Q: What does DFT (r2SCAN) give for ordered NiS0.5Se0.5 in P-4m2?
A: The average DOS within approximately ±0.4 eV of the Fermi level is 0.648 states/eV per atom.

Q: What does DFT (r2SCAN) give for Pd12W2V in I4/m?
A: The average DOS within approximately ±0.4 eV of the Fermi level is 0.741 states/eV per atom.

Q: What does DFT-LDA give for Ga3B3N4P2 in P3m1?
A: The average DOS within approximately ±0.4 eV of the Fermi level is 0.098 states/eV per atom.

Task: estimate the WC result for CrZrN2 in C2/m (spins up-up-down).
Answer: average DOS within approximately ±0.4 eV of the Fermi level 0.463 states/eV per atom, spin polarization near the Fermi level 2.34 %, largest atomic spin magnetic moment 1.890 μB and E − E(FM start) 122.0 meV per Cr atom

Q: What does DFT (PBEsol) give for Sn3Si4C2Ge5 in R3m?
A: The average DOS within approximately ±0.4 eV of the Fermi level is 0.175 states/eV per atom.

Task: estimate the BEEF-vdW result for CoRh2 in C2/m.
Answer: average DOS within approximately ±0.4 eV of the Fermi level 1.441 states/eV per atom, spin polarization near the Fermi level -1.48 % and largest atomic spin magnetic moment 1.927 μB

Task: estimate the optB88-vdW result for 1T-tantalum disulfide.
Answer: average DOS within approximately ±0.4 eV of the Fermi level 0.482 states/eV per atom and ΔE relative to Fmm2 4.53 meV/atom

Task: estimate the GAM result for FeNi9Zn2 in P4/mmm.
Answer: average DOS within approximately ±0.4 eV of the Fermi level 1.016 states/eV per atom, spin polarization near the Fermi level -56.65 % and largest atomic spin magnetic moment 2.990 μB

Task: estimate the MS1 result for Hf4S2Se5Te in P3m1.
Answer: average DOS within approximately ±0.4 eV of the Fermi level 0.172 states/eV per atom

Q: What does vdW-DF-cx give for orthorhombic Al6Mn (+3.6% shear deformation between [001] and [100])?
A: The average DOS within approximately ±0.4 eV of the Fermi level is 0.338 states/eV per atom.

Q: What does DFT (PBEsol) give for Al3Ga5N5As3 in Pm?
A: The average DOS within approximately ±0.4 eV of the Fermi level is 0.197 states/eV per atom.

Q: What does DFT-LDA give for Sn3WS2Se6 in P2/m?
A: The average DOS within approximately ±0.4 eV of the Fermi level is 0.369 states/eV per atom.